First-principles data

At the r²SCAN level, monoclinic Zr2Mn4Ga3C3 [C2/c, #15] shows a ΔEf of -0.43 eV/atom.
According to r²SCAN, monoclinic Au3Sn4 [C2/m, #12] has a ΔEf of -0.10 eV/atom.